Simulation summary

stack of two WSSe monolayers with opposing dipoles (Se-W-S/S-W-Se) in the AbA BcB arrangement, out-of-plane pressure of 8 GPa, stacking labeled bottom to top, anions in uppercase
functional: optB86b-vdW
remark: not checked against measurements; sensitive to the choice of valence shells
vertical separation between the closest atomic planes of neighboring layers: 2.532 angstrom

stack of two MoSSe monolayers with opposing dipoles (Se-Mo-S/S-Mo-Se) in the AbA BcB arrangement, -2% in-plane biaxial strain, sites labeled bottom to top, uppercase for anions and lowercase for cations
functional: DFT (LDA)
remark: not checked against measurements
vertical separation between the closest atomic planes of neighboring layers: 2.880 angstrom
ΔV (top vacuum − bottom vacuum): -93.2 mV
rigid-layer shear mode frequency: 22.9 cm^-1
wavenumber of the rigid-layer breathing mode: 33.7 cm^-1
splitting between the two highest valence bands at K: 97 meV
mean on-site electrostatic potential of the top layer with respect to that of the bottom layer: -89.9 mV

antiparallel bilayer of Bi2SeTe2 in AbCaB CbAcB stacking, stacking order: bottom → top, anions: uppercase
functional: DFT (LDA)
remark: not checked against measurements
vertical separation between the closest atomic planes of neighboring layers: 2.812 angstrom
ΔV (top vacuum − bottom vacuum): 61.0 mV
rigid-layer shear mode frequency: 13.0 cm^-1
wavenumber of the rigid-layer breathing mode: 21.8 cm^-1
mean on-site electrostatic potential of the top layer with respect to that of the bottom layer: 59.6 mV

a bilayer of SnSSe (S-Sn-Se from the bottom) on ZrSe2 in AbC AbC stacking, sites lettered from the bottom, anions in capitals, strained to a common lattice
functional: r2SCAN+rVV10
remark: not checked against measurements
vertical separation between the closest atomic planes of neighboring layers: 3.005 angstrom
ΔV (top vacuum − bottom vacuum): 237.8 mV
rigid-layer shear mode frequency: 18.0 cm^-1
wavenumber of the rigid-layer breathing mode: 30.5 cm^-1
net number of electrons transferred per unit area from the lower layer to the upper layer: 2.82 ×10¹² cm⁻²

a parallel bilayer of MoSi2N4 in AbBcBbA BcCaCcB stacking, under a vertical pressure of 4 GPa, sites lettered from the bottom, anions in capitals
functional: optB86b-vdW
remark: not checked against measurements
vertical separation between the closest atomic planes of neighboring layers: 2.719 angstrom
ΔV (top vacuum − bottom vacuum): 256.9 mV
rigid-layer shear mode frequency: 25.9 cm^-1
wavenumber of the rigid-layer breathing mode: 50.6 cm^-1
mean on-site electrostatic potential of the top layer with respect to that of the bottom layer: 250.5 mV